With r2SCAN+D3(BJ)+SOC, we obtain for a neutral fluorine interstitial defect in Si3C2Ge (space group P-4m2) (48-atom host supercell) a density of states within about 0.4 eV of the Fermi level of 0.152 states/eV per atom.
With HSE12, we obtain for manganese incorporated on the iron sublattice in β-FeB4O7 (substituted fraction x = 1/4) (remark: doubtful) a calculated widest gap near the Fermi level of 4.974 eV.